First-principles data

Calculations on tetragonal MgCdZn2O4 (magnesium cadmium zinc oxide) [I-42m, no. 121] with HSE06 hybrid DFT (remark: doubtful: it includes the strain energy of another functional's geometry) yield an energy of mixing from CdZnO2 and MgZnO2 in the P-4m2 structure of -0.749 meV/atom.